With r2SCAN+rVV10, we obtain for the reaction O-H* + Ru(acac)3 → O-Ru(acac)2* + Hacac (Ru(acac)3 = tris(acetylacetonato)ruthenium) at a full inhibitor layer of acetic acid (bound by AcOH + OH* → C2H3O2* + H2O; 3.4 per nm²), less one molecule per cell, on amorphous SiO2 with 4.1 OH per nm² (1.45 nm² cell) (remark: not checked against measurements; one patch of a glass that a learned potential made; the slab has a lower form) a reaction energy (from the separated reactants to the adsorbed products) of -0.35 eV and a reaction energy (from the separated reactants to the separated products) of 0.14 eV.

Calculations on a Zn atom (bonded to 4 O; 3.24 Å from the defect) at an O vacancy holding one H (charge +1; as H on metal; the missing O was bonded to 2 In and 2 Zn; nearest metals Zn at 2.0 Å, Zn at 2.0 Å, In at 2.1 Å, Zn at 3.2 Å and Ga at 3.3 Å) in a-InGaZnO$_4$ (cooling rate 270 K/ps) with r²SCAN (remark: not checked against measurements; a learned potential made the glass; includes a lasting rearrangement of the glass; without the cell's charged background, about 0.2 eV higher per unit of positive charge; with the core hole its sign may differ) yield an initial-state Zn 1s binding-energy shift (relative to its element's mean in the defect-free film) of -0.05 eV and an initial-state Zn 1s binding-energy shift (relative to the same atom without the defect) of -0.03 eV.